Crystal	Method	Remark	Penetration barrier from above, relative to the landing site [eV]	Crossing barrier from the lower face to the upper face, with the landed adatom as initial state [eV]
one Sr atom on suspended single-layer 1H-WS2 with a pair of neighbouring V_S in the upper face	RPBE on r2SCAN+rVV10 geometries	not checked against measurements	9.39	9.60